r²SCAN+D3(BJ) gives Bi2InSbTe6 in Cm a direction-averaged hole mass mh (harmonic mean) of 0.364 m_0.
PBEsol predicts that orthorhombic MgZr2O5 in Cmcm, no. 63 (remark: doubtful) has a direction-averaged hole mass mh (harmonic mean) of 1.150 m_0.
N12 predicts that tetragonal Ag2HgZrTe4 in I-42m, no. 121 (remark: doubtful: the gap is so narrow that the bands may be inverted) has a direction-averaged hole mass mh (harmonic mean) of 0.712 m_0.
TASK gives monoclinic SnGe3Se4 in Pm, no. 6 a direction-averaged hole mass mh (harmonic mean) of 0.402 m_0.
mBEEF predicts that orthorhombic NaH2SI in Pmma, no. 51 (remark: doubtful) has a direction-averaged hole mass mh (harmonic mean) of 1.360 m_0.
SCAN+rVV10 predicts that trigonal AcHgO6I in P312, no. 149 has a direction-averaged hole mass mh (harmonic mean) of 4.374 m_0.
r²SCAN gives monoclinic Cs3RbTl2In2Te4 in Pm, no. 6 a direction-averaged hole mass mh (harmonic mean) of 0.981 m_0, a highest Gamma-point phonon wavenumber of the calculated cell of 124.6 cm^-1 and an E_mix (ref. Cs2TlInTe2 and Rb2TlInTe2, both Pm) of -1.676 meV/atom.
LDA predicts that tetragonal Cd5OS4 in I-4m2, no. 119 has a direction-averaged hole mass mh (harmonic mean) of 0.225 m_0, a Hill shear modulus of 16.88 GPa, a VRH Young's modulus of 47.16 GPa, a C11 of 113.0 GPa and a C12 of 58.92 GPa.